Computed values

Task: estimate the PBEsol result for RbKPdBr4 in Pmmm (external pressure of 1.5 GPa).
Answer: volume 31.4 Å3/atom

Task: estimate the rMS-RPBEl result for Cs2SeF2Cl4 in I4/mmm.
Answer: volume 35.5 Å3/atom

Task: estimate the PET-OMAD-S (machine-learned potential) result for Al4N3As in Pmm2.
Answer: volume 12.7 Å3/atom

Q: What does SCAN+rVV10 give for InAl3P3As in P3m1?
A: The volume is 22.1 Å3/atom.